First-principles data

When VO2 [Pbca] is calculated with r²SCAN+U, the mean spins with what they induce (V) is 1 μB.

When the copper osmium bromide CuOsBr6 [C2/m, monoclinic] is calculated with r²SCAN+U+rVV10, the mean spins with what they induce (Cu) is 1 μB and the mean spins with what they induce (Os) is 2 μB.